How well do first-principles methods describe černýite (Cu2CdSnS4)?

### Melting point
| source | value | notes |
|---|---|---|
| DFT-PBEsol | 901.1 K | calculated |
| lab | 905 °C, or 1178 K | tetragonal, incongruent (peritectic) |
| lab | 920 °C, or 1193 K | tetragonal, incongruent (peritectic) |

### Band gap
| source | value | notes |
|---|---|---|
| GW (G0W0@HSE06) | 0.83 eV | calculated |
| LAK | 0.57 eV | calculated |
| PBEsol+D3(BJ) | 0.00 eV | calculated |
| DFT-PBEsol | 0.00 eV | calculated |
| mBJ | 0.56 eV | calculated |
| r2SCAN+rVV10 | 0.28 eV | calculated |
| HSE12 | 1.61 eV | calculated |
| r2SCAN+D3(BJ) | 0.33 eV | calculated |
| MS0 | 0.20 eV | calculated |
| DFT (LDA) | 0.00 eV | calculated |
| DFT-PBE | 0.00 eV | calculated |
| PBE0 | 1.87 eV | calculated |
| r2SCANh | 0.98 eV | calculated |
| DFT-HSE06 | 1.09 eV | calculated |
| lab | 1.4 eV | tetragonal |
| lab | 1.39 eV | tetragonal |

### Lattice constant c
| source | value | notes |
|---|---|---|
| DFT-HSE06 | 10.91 Å | calculated |
| DFT-PBEsol | 10.83 Å | calculated |
| DFT-r2SCAN | 10.88 Å | calculated |
| DFT-PBE | 11.02 Å | calculated |
| lab | 10.834 Å | stannite, 300 K |